DFT results

When an aluminum-for-boron substitution (site 2 of 2) in monoclinic Ca₄LuB₃O₁₀ [Cm, #8] (1 of 6 replaced) is calculated with DSH, the calculated largest energy gap near the Fermi level is 7.741 eV and the calculated E_gap (HOMO-LUMO) is 7.741 eV.
When a neutral native phosphorus interstitial in orthorhombic zirconium palladium phosphide (Zr₃Pd₄P₄) [Immm, #71] (33-atom simulation cell, with respect to the elemental phases) is calculated with HSE06 hybrid DFT (remark: doubtful: it includes the strain energy of another functional's geometry), the defect formation enthalpy ΔH_f is 1.30 eV.
When a cadmium-for-bismuth substitution in triclinic manganese bismuth niobium oxide (MnBiNbO₅) [P1, #1] (1 of 4 replaced) is calculated with BEEF-vdW (remark: doubtful: it includes the strain energy of another functional's geometry), the ΔE_sub is 0.58 eV.
We ran DFT (PBEsol) on the (0001) surface of hexagonal K3Bi [P63/mmc] (16.3 Å film) and found that its electron affinity is 2.17 eV.
We ran r2SCAN+D4 on a neutral native phosphorus interstitial in orthorhombic ordered AlP₀.₇₅As₀.₂₅ [Amm2, #38] (32-site supercell) and found that its calculated largest energy gap near the Fermi level is 0.330 eV and its calculated E_gap (HOMO-LUMO) is 0.000 eV.
When the tetragonal intermetallic TaCuZn₂ (110) surface [P4/mmm, #123] (3.9 Å thick film) is calculated with MACE-MPA-0 (machine-learned potential), the surface energy σ is 1.49 J/m2.
We ran r2SCAN meta-GGA on the orthorhombic intermetallic Mg₅In₆Al (001) surface [Immm, #71] (20.4 Å thick film) and found that its work function Φ is 3.95 eV.
We ran PBEsol+D3(BJ) on a 2D sheet of tetragonal BiOBr (thickness of 3 layers) and found that its electron affinity is 4.93 eV.
We ran DFT (PBEsol) on rhombohedral intermetallic Sc₆Zn₇ [R3̄m, #166] and found that its calculated band gap E_g is 0.00 eV.
We ran DFT (PBEsol) on the (11-20) surface of CsReCl6 [R-3] (4.7 Å film) and found that its surface energy σ is 0.05 J/m2.
We ran TM on a gallium-for-aluminum substitution in rhombohedral intermetallic MgLaPt₄Al₂ [R3̄m, #166] (1 of 8 replaced) (remark: doubtful: it includes the strain energy of another functional's geometry) and found that its ΔE_sub is 0.43 eV.
We ran OFR2 on a (001)-oriented film of Ni₅GeAs₂ (thickness ≈ 11 Å, indices referred to the ordered cell, Sb substituted for the outermost As) and found that its density of states N(E) averaged over approximately E_F ± 0.2 eV is 0.616 states/eV per atom.
We ran DFT-LDA on a copper-for-nickel substitution in orthorhombic intermetallic LaNi₂Al₅ [Immm, #71] (1 of 8 replaced) and found that its density of states N(E) averaged over approximately E_F ± 0.4 eV is 0.346 states/eV per atom.
When a zirconium-for-gallium substitution in GaSb-I (1 of 16 replaced) is calculated with HSE06 hybrid DFT (remark: doubtful), the total spin moment m_s of the cell is 0.252 μ_B and the highest spin magnetic moment among all atomic sites is 0.161 μ_B.
When the orthorhombic Cu₂SiS₃ (100) surface [Cmc2₁, #36] (5.4 Å thick film) is calculated with HSEsol (remark: doubtful: it includes the strain energy of another functional's geometry), the surface energy σ is 0.28 J/m2.
We ran PET-MAD-S 1.6 (machine-learned potential) on hexagonal barium gold copper arsenide (Ba₂AuCuAs₂) [P6̄m2, #187] (remark: without LO-TO splitting) and found that its ω_max(Γ) is 147 cm⁻¹.
We ran r2SCAN meta-GGA on monoclinic Pb₂HgO₂Cl₂ [C2/m, #12] and found that its volume is 22.3 Å3/atom.
We ran PET-OMat-S (machine-learned potential) on the (110) face of cubic vanadium chromium manganese silicide (VCrMnSi) [F4̄3m, #216] (4.0 Å thick film) and found that its surface energy σ is 2.32 J/m2.
When monoclinic K₄Si₂As₃P [Cm, #8] is calculated with DFT (PBEsol), the harmonic mean of the directional hole effective masses is 0.837 m_e, the G_Hill is 11.59 GPa, the Young's modulus E in the Hill approximation is 29.96 GPa, the highest zone-center phonon frequency of the computed cell is 456.6 cm⁻¹, the mixing energy relative to K₂SiP₂ and K₂SiAs₂ in the Ibam structure is 1.356 meV per atom and the ν (Hill average) is 0.292.
When a niobium-for-aluminum substitution in L21 TiCo₂Al (1 of 8 replaced) is calculated with DFT (PBEsol), the unit-cell edge length a is 5.802 Å, the average distance from the dopant site to its 8 nearest neighbors is 2.492 Å and the relative change in mean atomic volume is 2.111 %.
When the hexagonal intermetallic CrRu₂ (101̄0) surface [P6₃/mmc, #194] (10.7 Å thick film) is calculated with r2SCAN meta-GGA (remark: doubtful), the density of states N(E) averaged over approximately E_F ± 0.2 eV is 0.853 states/eV per atom, the spin polarization P close to the Fermi level is 3.35 % and the highest spin magnetic moment among all atomic sites is 3.124 μ_B.
We ran r2SCAN+D3(BJ)-ATM on the (110) face of cubic iridium platinum silicide (IrPtSi) [F4̄3m, #216] (6.0 Å thick film) (remark: doubtful) and found that its density of states N(E) averaged over approximately E_F ± 0.2 eV is 0.596 states/eV per atom.
We ran r2SCAN meta-GGA on the hexagonal intermetallic HfCoAl (101̄0) surface [P6̄2m, #189] (5.9 Å thick film) and found that its work function Φ is 3.62 eV.
We ran BEEF-vdW on a neutral palladium-site vacancy (5-fold site) in tetragonal intermetallic Sr₂Pd₃AgBi₄ [P4̄m2, #115] (30-atom simulation cell, with respect to the elemental phases) (remark: doubtful: it includes the strain energy of another functional's geometry) and found that its defect formation enthalpy ΔH_f is 0.18 eV.